Computed values

Task: estimate the PBEsol+DMFT result for Ti2GaZn3 [R-3m, rhombohedral].
Answer: largest screened d-shell local moment in the paramagnetic phase 0.513 μB, maximum short-time (τ = 0) d-shell moment 1.773 μB and quasiparticle mass enhancement factor m*/m_b 1.433

Q: What does PBEsol+DMFT give for LuVCo4 [F-43m]?
A: The largest screened d-shell local moment in the paramagnetic phase is 0.819 μB, the maximum short-time (τ = 0) d-shell moment is 2.171 μB and the quasiparticle mass enhancement factor m*/m_b is 1.599.